Simulation summary

According to PBEsol, RbFr₄Br₅ [Immm] has a m_e* of 0.33 mₑ.

At the rev-vdW-DF2 level, InGaSe₃ [Cmc2₁] shows a m_e* of 0.10 mₑ.

According to PBEsol, GaAlCu₂Br₈ [C2] has a m_e* of 0.43 mₑ.

At the rVV10 level, a freestanding sheet of SnGeBi₄Te₈ [P2/m] (2 layers) shows a m_e* of 0.10 mₑ.

At the MGGAC level, OsRu₂P₁₂ [P1] shows a m_e* of 0.53 mₑ.

According to HSE06, CuAg3Sb4S8 [Pm] has a m_e* of 0.38 mₑ.

At the PBEsol level, ZnCd₃Te₄ [Pmc2₁] shows a m_e* of 0.06 mₑ.

At the r²SCAN level, PbCaGeO₄ [Fdd2] (remark: doubtful) shows a m_e* of 1.42 mₑ.

According to r²SCAN, AlCsH₂ [Cmcm] has a m_e* of 0.29 mₑ.

According to r²SCAN, Ag2GaBO4 [I-4] has a m_e* of 0.31 mₑ.

According to PBEsol, Ga₄AlNP₄ [P1] (remark: doubtful) has a m_e* of 0.34 mₑ.

At the HSE06 level, a freestanding sheet of molybdenum ditelluride [P-6m2] (2 layers) shows a m_e* of 0.51 mₑ.

According to OFR2, SnInAlMgO₆ [R3] has a m_e* of 0.26 mₑ.

At the PBEsol+D3(BJ) level, AlCuSeS [Cc] shows a m_e* of 0.17 mₑ.

According to LAK, zinc-blende beryllium polonide [F-43m] has a m_e* of 0.36 mₑ.

At the vdW-DF3-opt1 level, Cs4BeP2 [R-3m] shows a m_e* of 0.34 mₑ.